First-principles data

Within r²SCAN, SnSi₇ (I4̄2m, No. 121) (at a pressure of 4 GPa) is found to have a frequency of the lowest Γ-point optical mode (negative values denote imaginary frequencies) of 110.0 cm^-1, a lattice thermal conductivity at 300 K, averaged over x, y and z of 43.81 W/m-K, an in-plane (⊥ c) lattice thermal conductivity at 300 K of 46.27 W/m-K, a lattice contribution to the c-axis thermal conductivity at 300 K of 38.88 W/m-K and an isotropic average of the lattice thermal conductivity tensor at 300 K in the absence of isotopic disorder of 47.68 W/m-K. BaScAu₂ (P4/mmm, No. 123) was studied in HSE06, where its DOS near EF (about ±0.2 eV) equals 0.691 states/eV per atom and its average band velocity magnitude at EF equals 4.932 10⁵ m/s. La₂AsTe (P4/mmm, No. 123) was studied in r²SCAN, where its phonon-limited basal-plane resistivity at 300 K equals 22.61 micro-ohm cm, its c-axis electron-phonon resistivity at 300 K equals 24.53 micro-ohm cm, its EPC constant λ equals 0.257 and its electron mean free path (EMFP) at 300 K equals 9.560 nm. Within HSE06+D3(BJ), TaWS₃Te (P3m1, No. 156) is found to have an average volume per atom of 19 Å^3/atom. Nb2Pb (I4/mmm) was studied in LDA, where its DOS near EF (about ±0.2 eV) equals 0.487 states/eV per atom and its average band velocity magnitude at EF equals 4.563 10⁵ m/s. Pt₂SiGe₃ (P3m1, No. 156) (constrained to the Sn₂SiGe₃ lattice) was studied in PBEsol (remark: doubtful: a control may not isolate what it is meant to, or may not be quite as described; without LO-TO splitting), where its highest optical phonon frequency at Γ equals 349 cm^-1. Within HSE06, TaZrCrMo3 (R3m) is found to have a B0 of 231 GPa. Within PBEsol, Ti₂MoAl₂ (C2/m, No. 12) is found to have an average volume per atom of 16 Å^3/atom. Cu₂TiAs₂ (P3̄m1, No. 164) was studied in LDA, where its average volume per atom equals 15 Å^3/atom. Within PET-OMat-S (machine-learned potential), ScGaAlN₃ (Imm2, No. 44) is found to have a B0 of 212 GPa. Within optPBE-vdW, InAlBP3 (Pmn21) is found to have a me* of 0.38 m_0. Within vdW-DF3-opt2, NbNi₂Si₃ (P4̄m2, No. 115) (constrained to the VNi₂Si₃ lattice) is found to have a DOS near EF (about ±0.2 eV) of 0.485 states/eV per atom. FeCo₂Ni₅ (P2/m, No. 10) was studied in mBEEF, where its DOS near EF (about ±0.4 eV) equals 0.811 states/eV per atom, its spin polarization around the Fermi energy equals -65.46 % and its maximum site-projected spin moment equals 3.016 μ_B. In₄GaP₃As₂ (Imm2, No. 44) was studied in HSE06, where its calculated lowest direct bandgap equals 0.956 eV and its harmonic average of the effective mass of holes over crystal directions equals 0.150 m_0. W₂Ta₂C₃ (C2/m, No. 12) was studied in PET-OMat-S (machine-learned potential), where its frequency of the lowest Γ-point optical mode (negative values denote imaginary frequencies) equals 116.5 cm^-1. Within r2SCAN+D3(BJ), V₃S₅Se (P3m1, No. 156) (remark: without LO-TO splitting) is found to have a highest optical phonon frequency at Γ of 442 cm^-1.